We ran HSE06 on the (100) surface plane of Ag-Zn-Al compound Ag₃Zn₄Al₄ [P1̄, no. 2] (14.1 Å thick layer) and found that its D(E) averaged from about 0.2 eV below to about 0.2 eV above E_F is 0.248 states/eV per atom. When Ta3NbSe8 [R3m] is calculated with r2SCAN+D3(BJ), the cell volume per atom is 22.1 Å^3/atom. When the Mg-Au-Ag compound Mg₂Au₃Ag₄ [C2/m, no. 12] is calculated with PET-OMat-S (machine-learned potential), the lowest q = 0 optical phonon frequency ν_opt (minus sign if imaginary) is 49.79 cm^-1. When the (101) surface plane of Ca-Au-Ag compound CaAu₄Ag₂ [I4/mmm, no. 139] (12.8 Å thick layer) is calculated with rev-vdW-DF2 (remark: doubtful: it includes the strain energy of another functional's geometry), the surface formation energy is 1.04 J m⁻². When the (112̄0) surface plane of barium cobalt fluoride BaCoF₆ [R3̄m, no. 166] (10.9 Å thick layer) is calculated with r2SCAN+rVV10, the surface formation energy is 0.38 J m⁻². We ran r2SCAN+rVV10 on a Ti dopant on an Al site (Ti(Al)) (site 4 of 5) in indium aluminum phosphide In₃Al₅P₈ [R3m, no. 160] (1/20 substitution) and found that its total spin magnetic moment of the cell is 1 Bohr magnetons and its largest single-site spin moment (m_max) is 0.765 Bohr magnetons. We ran PET-MAD-S 1.6 (machine-learned potential) on the francium cesium copper bromide Fr₃CsCuBr₃ [Amm2, no. 38] and found that its cell volume per atom is 49.3 Å^3/atom. We ran r2SCAN+SOC on a N dopant on a Ge site (N(Ge)) (site 2 of 4) in tin germanide SnGe₅ [C222₁, no. 20] (1/20 substitution) and found that its D(E) averaged from about 0.4 eV below to about 0.4 eV above E_F is 0.114 states/eV per atom. We ran r²SCAN on a two-dimensional crystal of As₃Se₄ and found that its a is 3.905 Å and its thickness between the outermost atoms is 9.351 Å. We ran r²SCAN on the (101) surface plane of Sc-Hf-In compound Sc₂HfIn₃ [P4/mmm, no. 123] (6.1 Å thick layer) and found that its D(E) averaged from about 0.2 eV below to about 0.2 eV above E_F is 0.846 states/eV per atom. We ran HSE06 on the lanthanum nickel aluminum phosphide La₂Ni₄AlP₃ [P4̄m2, no. 115] and found that its D(E) averaged from about 0.4 eV below to about 0.4 eV above E_F is 0.371 states/eV per atom. When the (001) surface of RuCoAl [Cmcm] (8.5 Å film) is calculated with PBEsol, the D(E) averaged from about 0.2 eV below to about 0.2 eV above E_F is 1.148 states/eV per atom, the spin polarization near the Fermi level is -27.25 % and the largest single-site spin moment (m_max) is 1.613 Bohr magnetons.